Compound; Space group; Functional; Result
MoFe2O6; P4_2/mnm; r2SCAN+U; bulk modulus 206 GPa
NiKO2; C2/c; r2SCAN+U; density 3.03 g/cm³